Q: What does PET-OMat-S (machine-learned potential) give for Mg4ZnS2Se3 (No. 44)?
A: The G_Hill is 18.60 GPa, the E_VRH is 49.72 GPa, the Hill-averaged Poisson ratio is 0.337, the longitudinal acoustic velocity (polycrystalline average) is 4.925 km/s, the polycrystalline shear wave velocity is 2.442 km/s and the elastic-constant Debye temperature T_D is 280.2 K.

Task: estimate the PET-OMAD-S (machine-learned potential) result for AgAsO3 (No. 12).
Answer: G_Hill 23.59 GPa, E_VRH 66.35 GPa, Hill-averaged Poisson ratio 0.406, longitudinal acoustic velocity (polycrystalline average) 4.910 km/s, polycrystalline shear wave velocity 1.949 km/s and elastic-constant Debye temperature T_D 284.5 K

Q: What does SevenNet-l3i5 (machine-learned potential) give for EuFeGe3 (No. 107)?
A: The G_Hill is 25.85 GPa, the E_VRH is 70.55 GPa, the elastic tensor component C11 is 129.8 GPa, the elastic tensor component C12 is 57.09 GPa, the elastic tensor component C13 is 69.60 GPa and the elastic tensor component C33 is 130.2 GPa.

Q: What does PET-OMat-S (machine-learned potential) give for RbLiWO4 (No. 82)?
A: The G_Hill is 12.45 GPa, the E_VRH is 30.67 GPa, the elastic tensor component C11 is 45.86 GPa, the elastic tensor component C12 is 10.71 GPa, the elastic tensor component C13 is 11.29 GPa and the elastic tensor component C33 is 22.22 GPa.